Calculated properties

1. PbSnGeTe4, sheet: DFT (r2SCAN) (remark: doubtful) workfunction 5.31 eV
2. RuCoPtSi$_6$ (ruthenium cobalt platinum silicide) (space group P$\bar{3}$m1), P$\bar{3}$m1 configuration, 33% heteroatomic pairs: DFT-PBEsol formation energy from the elements -0.48 eV atom⁻¹
3. ThZn2 (space group P6/mmm): DFT-PBEsol B$_0$ 85 GPa
4. K$_3$TiF$_7$ (potassium titanium fluoride) (space group P4/mbm): DFT-PBE formation energy from the elements -3.15 eV atom⁻¹
5. L12 Pt$_3$V: DFT (r2SCAN) Debye temperature from elastic constants 349.1 K
6. Al5As2Sb3 (space group I-4m2): PBE+D3(BJ) harmonic average of the effective mass of holes over crystal directions 0.194 m_0, Voigt–Reuss–Hill shear modulus 33.93 GPa, polycrystalline Young's modulus (Hill) 85.69 GPa, C$_{11}$ 112.5 GPa, C$_{12}$ 24.01 GPa
7. Al$_2$Ga$_2$N$_3$As (space group P3m1), ε_[11$\bar{2}$0] = +1%, uniaxial: DFT-PBE D(E) averaged from about 0.2 eV below to about 0.2 eV above E$_F$ 0.137 states/eV per atom, total energy per atom referenced to zero strain 0.828 meV atom⁻¹, uniaxial stress (+ tensile, − compressive) 2.028 GPa
8. RbLiMgF$_4$ (rubidium lithium magnesium fluoride) (space group P4/mmm), external pressure of 8 GPa: WC calculated band-gap energy 5.92 eV
9. TiSiO4 (space group Pmc21): DFT-PBE calculated density 1.985 g/cc, mean nearest-neighbour distance 1.689 angstrom, cell length a 5.659 angstrom, b lattice parameter 7.750 angstrom
10. cubic zirconium nitride: DFT-PBE D(E) averaged from about 0.2 eV below to about 0.2 eV above E$_F$ 0.332 states/eV per atom, Fermi velocity averaged over the Fermi surface 10.29 10⁵ m/s
11. cubic terbium dihydride, biaxial ε$_∥$ = -2.25%, (111) plane: CHGNet 0.3.0 (machine-learned potential) (remark: not the ground state) total energy per atom referenced to zero strain 5.118 meV atom⁻¹, mean in-plane stress (negative in compression) -3.339 GPa
12. Sn$_3$HfS$_7$Se (space group P3m1): DFT (LDA) harmonic average of the effective mass of holes over crystal directions 0.500 m_0
13. CaCu2VF8 (space group I-4): PBE+U formation energy from the elements -2.74 eV atom⁻¹
14. SiIrGe (space group P6$_3$/mmc): SCAN D(E) averaged from about 0.2 eV below to about 0.2 eV above E$_F$ 0.704 states/eV per atom
15. ordered Si$_{0.875}$Ge$_{0.125}$ (space group P$\bar{4}$3m): GW (G₀W₀@PBE) calculated min. direct gap 0.891 eV
16. ScHO$_2$ (space group P2$_1$/m): r²SCAN+D3(BJ) shortest Sc nearest-neighbor distance 2.103 angstrom
17. nickel oxide (NiO) (space group P4/nmm): DFT-PBEsol calculated band-gap energy 0.00 eV; vs measured: NiO (phase not stated): band gap = 3.7 eV (from high-temperature measurements, conductivity and photoconductivity)
18. ordered Ge$_{0.5}$Si$_{0.5}$O$_2$ (space group Cmmm), uniaxial strain ∥ [010]: +3%, transverse dimensions constant: optB88-vdW (remark: without LO-TO splitting) highest phonon wavenumber at q = 0 (without LO–TO splitting) 817 cm⁻¹
19. Cd$_2$HgZn$_2$S$_5$ (cadmium mercury zinc sulfide) (space group Cm), ε_[010] = +1%, uniaxial: DFT-PBE V/N 23.7 A^3/atom
20. Mg$_3$MnO$_4$ (magnesium manganese oxide) (space group C2/m), ε_[001] = +1.5%, uniaxial: DFT (r2SCAN) maximum atom-resolved spin moment 4.174 Bohr magnetons
21. ordered W$_{0.5}$Mo$_{0.5}$O$_3$ (space group P4mm), biaxial ε$_∥$ = -2.4%, (001) plane: DFT-PBE V/N 14.5 A^3/atom
22. fluorite-type PtAl2 (space group Fm-3m): WC lowest q = 0 optical phonon frequency ν$_{opt}$ (minus sign if imaginary) 237.5 cm⁻¹
23. rhombohedral InAgCl4 (space group #166): PET-OMat-S+D3(BJ) (machine-learned potential) lowest q = 0 optical phonon frequency ν$_{opt}$ (minus sign if imaginary) -99.28 cm⁻¹
24. Ca2ZrHfO6 (space group Fm-3m): DFT-PBEsol formation energy from the elements -3.27 eV atom⁻¹